First-principles data

PET-OMAD-S (machine-learned potential) predicts that the (100) surface of YSc2InN4 in I-4m2 (6.9 Å film) has a surface energy σ of 1.05 J m⁻².
PBE gives a boron-on-silicon substitution (next to 1 Ge and 3 Sn) in ordered Si₀.₅Ge₀.₂₅Sn₀.₂₅ in R3m, No. 160 (1 in 14) an energy of substitution of 0.69 eV.